{"compound": "unsupported 6-cation-layer (100) slab cleaved from ferroelectric o-Hf₀.₅Zr₀.₅O₂ (Pca21)", "system": "polar axis c, Hf and Zr in alternate planes, 1×2 cell, bare, doped with 2 Y for Hf and 1 O vacancy per 51 Å² cell, dopants in the outermost cation layer at the face with the lower vacuum level before doping", "method": "r2SCAN on r2SCAN+rVV10 geometries", "remark": "the same calculation in r2SCAN+rVV10 missed its lab check; the doped film is only metastable; the doped film is only metastable with the dopants in the middle", "E_seg(Y) relative to the slab's central layers (negative means segregation is preferred) [eV per Y]": -0.434}
{"compound": "freestanding (1̄11)-oriented monoclinic HfO₂ (P21/c) thin film with a thickness of 6 cation layers", "system": "bare, doped with 1 Y for Hf and 1 interstitial H per 44 Å² cell, dopants in the outermost cation layer", "method": "r2SCAN+rVV10", "remark": "this method missed its lab check", "E_seg(Y) relative to the slab's central layers (negative means segregation is preferred) [eV per Y]": -1.960}